First-principles data

When Bi_1 on Hf(0001) is calculated with PBEsol, the nearest-neighbour distance to Hf at the saddle point for the most facile hop is 2.91 angstrom, the transition-state height above the clean surface's topmost atom, for the lowest-barrier hop is 2.28 angstrom and the adatom local spin magnetic moment, magnitude, by Hirshfeld analysis at the saddle of the minimum-barrier hop is 0.00 μB.